{"formula": "Mo3Ir2", "sg": "P4/mmm", "xc": "PET-OMAD-S (machine-learned potential)", "stiffness matrix element C44 [GPa]": 75.49, "Poisson's ratio (Voigt–Reuss–Hill average)": 0.347, "polycrystalline longitudinal sound velocity [km/s]": 5.254, "shear sound speed (polycrystalline) [km/s]": 2.541, "elastic-constant Debye temperature TD [K]": 346.4}
{"formula": "Mn2Hg2SeTe3", "sg": "P3m1, trigonal", "xc": "MACE-MPA-0 (machine-learned potential)", "stiffness matrix element C44 [GPa]": 11.40, "Poisson's ratio (Voigt–Reuss–Hill average)": 0.355, "polycrystalline longitudinal sound velocity [km/s]": 3.065, "shear sound speed (polycrystalline) [km/s]": 1.453, "elastic-constant Debye temperature TD [K]": 150.6}
{"formula": "In4SiC4", "sg": "P63mc, hexagonal", "xc": "DFT (PBEsol)", "stiffness matrix element C44 [GPa]": 56.95, "Poisson's ratio (Voigt–Reuss–Hill average)": 0.275, "polycrystalline longitudinal sound velocity [km/s]": 5.512, "shear sound speed (polycrystalline) [km/s]": 3.072, "elastic-constant Debye temperature TD [K]": 409.5}
{"formula": "VRuCu2", "sg": "P4/mmm, tetragonal", "xc": "PET-OMat-S (machine-learned potential)", "stiffness matrix element C44 [GPa]": 114.0, "Poisson's ratio (Voigt–Reuss–Hill average)": 0.303}
{"formula": "Li4PbP2", "sg": "R-3m, rhombohedral", "xc": "MACE-MPA-0 (machine-learned potential)", "stiffness matrix element C44 [GPa]": 4.00, "Poisson's ratio (Voigt–Reuss–Hill average)": 0.241}
{"formula": "ScMn2Ga4", "sg": "I4/mmm, tetragonal", "xc": "HSE06 hybrid DFT", "remark": "doubtful", "stiffness matrix element C44 [GPa]": 37.95, "Poisson's ratio (Voigt–Reuss–Hill average)": 0.241, "polycrystalline longitudinal sound velocity [km/s]": 4.562, "shear sound speed (polycrystalline) [km/s]": 2.664, "elastic-constant Debye temperature TD [K]": 343.5}
{"formula": "Ir3Ni2Cu", "sg": "P4mm, tetragonal", "xc": "PET-OMat-S (machine-learned potential)", "stiffness matrix element C44 [GPa]": 138.8, "Poisson's ratio (Voigt–Reuss–Hill average)": 0.295, "polycrystalline longitudinal sound velocity [km/s]": 4.832, "shear sound speed (polycrystalline) [km/s]": 2.605, "elastic-constant Debye temperature TD [K]": 368.4}
{"formula": "TaPd8", "sg": "I4/mmm", "xc": "EAM (force field)", "stiffness matrix element C44 [GPa]": 73.16, "Poisson's ratio (Voigt–Reuss–Hill average)": 0.408, "polycrystalline longitudinal sound velocity [km/s]": 4.120, "shear sound speed (polycrystalline) [km/s]": 1.621, "elastic-constant Debye temperature TD [K]": 221.1}
{"formula": "In3AlNAs3", "sg": "P3m1, trigonal", "xc": "DFT (PBEsol)", "stiffness matrix element C44 [GPa]": 23.90, "Poisson's ratio (Voigt–Reuss–Hill average)": 0.321, "HV (empirical estimate) [GPa]": 4.181, "polycrystalline longitudinal sound velocity [km/s]": 4.399, "shear sound speed (polycrystalline) [km/s]": 2.260, "elastic-constant Debye temperature TD [K]": 263.6}
{"formula": "Zn2SeO", "sg": "P-4m2, tetragonal", "xc": "MACE-MPA-0 (machine-learned potential)", "stiffness matrix element C44 [GPa]": 34.93, "Poisson's ratio (Voigt–Reuss–Hill average)": 0.344, "polycrystalline longitudinal sound velocity [km/s]": 4.635, "shear sound speed (polycrystalline) [km/s]": 2.262, "elastic-constant Debye temperature TD [K]": 293.6}
{"formula": "ordered CaIn0.8Al0.2", "sg": "P4/mmm, tetragonal", "xc": "PET-OMAD-S (machine-learned potential)", "stiffness matrix element C44 [GPa]": 38.89, "Poisson's ratio (Voigt–Reuss–Hill average)": 0.290}
{"formula": "CaLu2ZrO6", "sg": "R3, rhombohedral", "xc": "MACE-MPA-0+D3(BJ) (machine-learned potential)", "stiffness matrix element C44 [GPa]": 69.18, "Poisson's ratio (Voigt–Reuss–Hill average)": 0.301, "polycrystalline longitudinal sound velocity [km/s]": 5.782, "shear sound speed (polycrystalline) [km/s]": 3.087, "elastic-constant Debye temperature TD [K]": 430.4}
{"formula": "Ag2FeCuSb2O8", "sg": "P-4, tetragonal", "xc": "PET-OMat-S (machine-learned potential)", "remark": "doubtful: it relaxed to a cell whose proportions differ from the given one's by over 8%", "stiffness matrix element C44 [GPa]": 9.92, "Poisson's ratio (Voigt–Reuss–Hill average)": 0.382, "polycrystalline longitudinal sound velocity [km/s]": 3.346, "shear sound speed (polycrystalline) [km/s]": 1.461, "elastic-constant Debye temperature TD [K]": 193.8}
{"formula": "BaPdPb3", "sg": "I4mm, tetragonal", "xc": "DFT (PBEsol)", "stiffness matrix element C44 [GPa]": 15.20, "Poisson's ratio (Voigt–Reuss–Hill average)": 0.362, "polycrystalline longitudinal sound velocity [km/s]": 2.765, "shear sound speed (polycrystalline) [km/s]": 1.288, "elastic-constant Debye temperature TD [K]": 140.3}
{"formula": "Rb2K2SnBi2", "sg": "R-3m", "xc": "MACE-MPA-0 (machine-learned potential)", "stiffness matrix element C44 [GPa]": 3.38, "Poisson's ratio (Voigt–Reuss–Hill average)": 0.316, "polycrystalline longitudinal sound velocity [km/s]": 2.195, "shear sound speed (polycrystalline) [km/s]": 1.140, "elastic-constant Debye temperature TD [K]": 101.8}
{"formula": "ScTa2Ga4", "sg": "I4/mmm", "case": "on the lattice of ScV2Ga4", "xc": "MACE-MPA-0 (machine-learned potential)", "stiffness matrix element C44 [GPa]": 71.66, "Poisson's ratio (Voigt–Reuss–Hill average)": 0.340, "polycrystalline longitudinal sound velocity [km/s]": 5.829, "shear sound speed (polycrystalline) [km/s]": 2.870, "elastic-constant Debye temperature TD [K]": 384.6}